{"formula": "monoclinic HfO2", "sg": "P21/c", "case": "S on O's site next to Ti on Hf's site, charge +1, spin 1/2, on the O site with 3 Hf at a mean 2.08 Å, about C1 symmetry, nucleus: O with 3 Hf at 2.12 to 2.24 Å and 1 Ti at 2.45 Å, 2.72 Å from the atom with the most spin", "xc": "r2SCAN on HSE06 geometries", "remark": "this charge is never the stable one; in a test radical the isotropic part was over 25% off the all-electron value", "¹⁷O isotropic hyperfine coupling constant [MHz]": -8.10, "¹⁷O dipolar hyperfine coupling T (A∥ = a_iso + 2T) [MHz]": -4.82}